| compound | space group | case | functional | result |
|---|---|---|---|---|
| Sn₅C₃ | P4̄3m, #215 | - | PBE | unit cell dimension a 5.511 angstrom |
| Ga5AlN6 | P3m1 | Si substituting for N (site 6 of 6), 16.7% Si | PBEsol | unit cell dimension a 3.206 angstrom; lattice constant c 16.70 angstrom; average nearest-neighbor distance at the 4-coordinate dopant site 2.370 angstrom; relative change in mean atomic volume 10.49 % |